Simulation summary

HSE06 run on YZr2Ga in Cmcm, (110) surface, 12.5 Å film finished: density of states within about 0.2 eV of the Fermi level = 0.738 states/eV per atom
HSE06 run on BaSrPt2Sn6 in Amm2 finished: longitudinal speed of sound in a polycrystal = 3.564 km/s, transverse speed of sound in a polycrystal = 1.802 km/s, elastic Debye temperature = 201.7 K
PBEsol run on EuKSiS4 in #11, neutral sulfur vacancy (V_S) (site 1 of 3), cell size N_atoms = 28 finished: density of states within about 0.4 eV of the Fermi level = 1.216 states/eV per atom, spin polarisation near the Fermi level = 95.93 %, net spin moment of the cell = 26 μB, largest spin moment on one atom = 6.580 μB
SevenNet-l3i5 (machine-learned potential) run on Al2Ga2PAs3 in #38, tin on the aluminum site (Sn_Al) (next to 2 As and 2 P), substitution level 1/8 finished: substitution energy = 1.08 eV
r²SCAN run on Hf2Ge in #140, niobium on the hafnium site (Nb_Hf), substitution level 1/16 finished: density of states within about 0.4 eV of the Fermi level = 0.373 states/eV per atom
r²SCAN run on AlB2 in #191 finished: density of states within about 0.2 eV of the Fermi level = 0.116 states/eV per atom
HSE06 run on NiY2P in #38 (remark: doubtful: it includes the strain energy of another functional's geometry) finished: formation energy = -1.10 eV per atom
HSE06+D3 run on Ga3InTe2S2 in #8 finished: lattice constant a = 6.733 Å, lattice constant b = 3.892 Å, lattice constant c = 16.67 Å, density = 4.890 g/cm³, mean distance to the nearest neighbour = 2.517 Å, mean distance from Ga to its 4 nearest neighbours = 2.493 Å
r²SCAN run on Pt8Ta(001) surface in #139, 7.8-Å-thick slab finished: mean distance to the nearest neighbour = 2.689 Å, distance between the film's outermost nuclei = 5.870 Å, shortest distance between two atoms = 2.645 Å
PET-OMAD-S (machine-learned potential) run on AlZn2Au4Sc in #166, neutral gold on the scandium site (Au_Sc), relative to the pure elements, supercell of 32 atoms finished: formation energy = 2.10 eV
PET-OMAD-S (machine-learned potential) run on GaIn5P4Sb2 in #8, neutral indium vacancy (V_In) (site 1 of 5), relative to the pure elements, supercell of 36 atoms finished: formation energy = 1.55 eV
SevenNet-0 (machine-learned potential) run on Ga2AuPt(010) surface in #26, 12.7-Å-thick slab finished: surface energy = 0.96 J/m²